[LAK + Landauer transport] interstitial O at the asymmetric 77° grain boundary (9 -5 -4 -3)/(-3 8 -5 -7) in hcp Ru, site ranked 1 of 116 from the most stable by a learned potential, 1.09 solute atoms per nm² (remark: the same calculation in r2SCAN missed its lab check on pure metals' clean boundaries): specific resistance added to the clean boundary's = 0.040 fΩ m², specific resistance = 0.752 fΩ m², mean electron reflection probability (incident from the (9 -5 -4 -3) grain) = 52.7 %, mean electron reflection probability (incident from the (-3 8 -5 -7) grain) = 56.3 %, Landauer conductance per area = 0.7249 ×10¹⁵ S/m²
[PBEsol + Landauer transport] Cl at the Σ3 (111)[1-10] symmetric tilt grain boundary (coherent twin) in fcc Cu, substituting for Cu, 3.01 solute atoms per nm² (remark: the same calculation in r2SCAN missed its lab check on pure metals' clean boundaries; the solute hardly binds there; the solute's site lies off the boundary plane; may not be converged): specific resistance added to the clean boundary's = 0.456 fΩ m², specific resistance = 0.483 fΩ m², mean electron reflection probability = 35.0 %, Landauer conductance per area = 0.7242 ×10¹⁵ S/m²
[LAK + Landauer transport] Al impurity in a Σ7 [-111](321) symmetric tilt boundary of BCC Mo, substituted for Mo, areal solute concentration 2.69 atoms/nm² (remark: the same calculation in r2SCAN missed its lab check on pure metals' clean boundaries; may not be converged): specific resistance added to the clean boundary's = 0.352 fΩ m², specific resistance = 1.15 fΩ m², mean electron reflection probability = 56.9 %, Landauer conductance per area = 0.4933 ×10¹⁵ S/m²
[PBEsol + Landauer transport] Ta substituting for Ni at the Σ5 (310)[001] symmetric tilt grain boundary in CsCl-type NiAl, 3.86 solute atoms per nm² (remark: the same calculation in r2SCAN missed its lab check on pure metals' clean boundaries; may not be converged): specific resistance added to the clean boundary's = 0.484 fΩ m², specific resistance = 1.04 fΩ m², mean electron reflection probability = 51.1 %, Landauer conductance per area = 0.4919 ×10¹⁵ S/m²
[LAK + Landauer transport] Ni substituting for Si at the Σ11 (113)[1-10] symmetric tilt grain boundary in fluorite CoSi2, 1.07 solute atoms per nm² (remark: the same calculation in r2SCAN missed its lab check on pure metals' clean boundaries; may not be converged): specific resistance added to the clean boundary's = -0.36 fΩ m², specific resistance = 1.70 fΩ m², mean electron reflection probability = 57.5 %, Landauer conductance per area = 0.3379 ×10¹⁵ S/m²
[r²SCAN + Landauer transport] (110)-twinned MnP-type NiSi with Ni replaced by Zn at the twin boundary, number of solute atoms per unit GB area = 1.47 nm⁻² (remark: this method missed its lab check on pure metals' clean boundaries; may not be converged): specific resistance added to the clean boundary's = -0.030 fΩ m², specific resistance = 1.14 fΩ m², mean electron reflection probability = 40.8 %, Landauer conductance per area = 0.3586 ×10¹⁵ S/m²
[LAK + Landauer transport] interstitial O at the Σ7 (321)[-111] symmetric tilt grain boundary in CsCl-type RuAl, 1.0 solute atoms per nm² (remark: the same calculation in r2SCAN missed its lab check on pure metals' clean boundaries; may not be converged): specific resistance added to the clean boundary's = 0.020 fΩ m², specific resistance = 1.20 fΩ m², mean electron reflection probability = 62.0 %, Landauer conductance per area = 0.5185 ×10¹⁵ S/m²
[LAK + Landauer transport] Al substituting for Sc at the asymmetric 35.4° grain boundary (1 -4 1)/(-11 -4 5) (Σ27) in L12 Al3Sc, 3.76 antisite defects per nm², lowest-energy structure found (remark: the same calculation in r2SCAN missed its lab check on pure metals' clean boundaries; includes any change in the boundary's own structure): specific resistance added to the clean boundary's = -0.023 fΩ m²
[r²SCAN + Landauer transport] interstitial C at the asymmetric 52.2° grain boundary (3 -4 0)/(2 -11 10) (Σ75) in fcc Ir, site ranked 51 of 160 from the most stable by a learned potential, 0.9 solute atoms per nm² (remark: this method missed its lab check on pure metals' clean boundaries): specific resistance added to the clean boundary's = 0.003 fΩ m², specific resistance = 0.590 fΩ m², mean electron reflection probability (incident from the (3 -4 0) grain) = 54.8 %, mean electron reflection probability (incident from the (2 -11 10) grain) = 54.1 %, Landauer conductance per area = 0.9228 ×10¹⁵ S/m²
[r²SCAN + Landauer transport] P at the Σ3 (111)[1-10] symmetric tilt grain boundary (coherent twin) in fcc Rh, substituting for Rh, 3.2 solute atoms per nm² (remark: this method missed its lab check on pure metals' clean boundaries; may not be converged): specific resistance added to the clean boundary's = 0.22 fΩ m², specific resistance = 0.293 fΩ m², mean electron reflection probability = 39.4 %, Landauer conductance per area = 1.342 ×10¹⁵ S/m²
[r²SCAN + Landauer transport] C at the asymmetric 31° grain boundary (-5 -3 4)/(-3 2 1) in θ-CuAl2, lowest-lying configuration found, 5.44 solute atoms nm⁻² (remark: this method missed its lab check on pure metals' clean boundaries; the solute changed the boundary's structure; a lower structure may exist): specific resistance added to the clean boundary's = 0.367 fΩ m², specific resistance = 1.37 fΩ m², mean electron reflection probability (incident from the (-5 -3 4) grain) = 57.1 %, mean electron reflection probability (incident from the (-3 2 1) grain) = 55.7 %, Landauer conductance per area = 0.4129 ×10¹⁵ S/m²